At the DFT-r2SCAN level, a dilute Hf solute in Zr16HfSi7 in I422 (remark: with the Hf on Zr) shows a dissolution energy of the dopant of -0.24 eV, an enthalpy of solution of the dopant at saturation of 0.02 eV, a change in supercell volume induced by a single dopant atom of -1.4 Å^3 and a solute-vacancy binding energy of -0.01 eV.